First-principles data

1. BaSrNb2O6 (P4/mmm, #123), [110], [001] shear strain component = +2.25%: SevenNet-l3i5 (machine-learned potential) energy relative to the unstrained cell 1.199 meV/atom, shear stress 1.218 GPa
2. MgAl3 (Cmmm, #65), +3% biaxial strain parallel to (001), zero out-of-plane strain: MEAM (force field) energy relative to the unstrained cell 13.16 meV/atom, mean in-plane stress, positive in tension 3.608 GPa
3. Sc5Al2N7 (R-3m, #166), uniaxial strain ε = +1.5% along [11-20]: GGA-PBE energy relative to the unstrained cell 2.464 meV/atom, uniaxial stress, positive in tension 5.110 GPa
4. WMoS2Se2 (P-6m2), -0.5% biaxial strain in the (0001) plane: PET-OMAD-S+D3(BJ) (machine-learned potential) energy relative to the unstrained cell 0.731 meV/atom, mean in-plane stress, positive in tension -1.387 GPa
5. GeSiO4 (P21), +1% uniaxial strain along [100]: GGA-PBE energy relative to the unstrained cell 0.181 meV/atom, uniaxial stress, positive in tension 0.576 GPa
6. Ni2Cu3 (R-3m, #166), uniaxial strain ε = +3% along [0001]: MACE-MPA-0 (machine-learned potential) energy relative to the unstrained cell 7.780 meV/atom, uniaxial stress, positive in tension 7.162 GPa
7. TiO2-II (Pbcn, #60), +2% biaxial strain parallel to (100), zero out-of-plane strain: PET-MAD-S 1.6 (machine-learned potential) energy relative to the unstrained cell 11.18 meV/atom, mean in-plane stress, positive in tension 8.468 GPa
8. Ba2ZrPbO6 (Fm-3m, #225), +1.5% biaxial strain parallel to (111), zero out-of-plane strain: r²SCAN energy relative to the unstrained cell 6.372 meV/atom, mean in-plane stress, positive in tension 4.725 GPa
9. VFe3N (P4/mmm, #123), (110)-plane biaxial strain: -1.5%: MACE-MPA-0 (machine-learned potential) energy relative to the unstrained cell 6.669 meV/atom, mean in-plane stress, positive in tension -6.707 GPa
10. Sn2Si3C4Ge (Cm, #8), (001)-plane biaxial strain: +3%: GGA-PBEsol energy relative to the unstrained cell 18.97 meV/atom, mean in-plane stress, positive in tension 7.267 GPa
11. rutile SnO2 (P42/mnm, #136), uniaxial ε_[001] = -3%, ε⊥ = 0: GGA-PBEsol energy relative to the unstrained cell 15.29 meV/atom, uniaxial stress, positive in tension -13.28 GPa
12. HfZrTiN3 (P3m1, #156), uniaxial strain ε = +1.6% along [11-20]: PET-OMat-S (machine-learned potential) energy relative to the unstrained cell 2.880 meV/atom, uniaxial stress, positive in tension 5.127 GPa
13. SnGeSi12 (R3m, #160), (0001)-plane biaxial strain: +1.5%: r²SCAN energy relative to the unstrained cell 6.087 meV/atom, mean in-plane stress, positive in tension 3.003 GPa
14. Mg5ZnO6 (C2/m, #12), (001)-plane biaxial strain: +1%: SevenNet-0 (machine-learned potential) energy relative to the unstrained cell 1.809 meV/atom, mean in-plane stress, positive in tension 2.952 GPa
15. GeSnS2Se2, sheet, strained -1.2% along both in-plane axes: PBE+D3(BJ) energy relative to the unstrained cell 3.383 meV/atom, mean in-plane stress, positive in tension -1.202 N/m
16. Zn5S2Se2Te (R3m, #160), (10-10)-plane biaxial strain: +1.6%: Stillinger-Weber (force field) energy relative to the unstrained cell 4.964 meV/atom, mean in-plane stress, positive in tension 2.128 GPa
17. monoclinic HfO2 (P21/c, #14), -2.25% biaxial strain parallel to (001), zero out-of-plane strain: GGA-PBEsol energy relative to the unstrained cell 21.86 meV/atom, mean in-plane stress, positive in tension -13.88 GPa
18. InGaAl2N4 (I-42m, #121), [100], [001] shear strain component = +6.75%: GGA-PBE energy relative to the unstrained cell 22.95 meV/atom, shear stress 8.999 GPa
19. Zr5HfCN5 (P3m1), +3% uniaxial strain along [1-100], other dimensions held: PET-OMat-S (machine-learned potential) energy relative to the unstrained cell 13.36 meV/atom, uniaxial stress, positive in tension 11.40 GPa
20. MnFe2Ni9 (Cmmm, #65), (001)-plane biaxial strain: -1.5%: PET-OMat-S (machine-learned potential) energy relative to the unstrained cell 3.912 meV/atom, mean in-plane stress, positive in tension -3.906 GPa
21. In3Al3As2Sb4 (Cm, #8), uniaxial strain ε = +0.75% along [001]: GGA-PBE energy relative to the unstrained cell 0.359 meV/atom, uniaxial stress, positive in tension 0.497 GPa
22. CoTa2O6 (C2/m, #12), (001)-plane biaxial strain: -1.6%: CHGNet 0.3.0 (machine-learned potential) energy relative to the unstrained cell 4.042 meV/atom, mean in-plane stress, positive in tension -3.147 GPa
23. FePt2Ni4 (R-3m, #166), (0001)-plane biaxial strain: -1.6%: EAM (force field) energy relative to the unstrained cell 6.921 meV/atom, mean in-plane stress, positive in tension -5.958 GPa
24. Hf3Zr3N4 (Cm, #8), uniaxial strain ε = +1% along [001]: PET-OMat-S (machine-learned potential) energy relative to the unstrained cell 1.263 meV/atom, uniaxial stress, positive in tension 2.806 GPa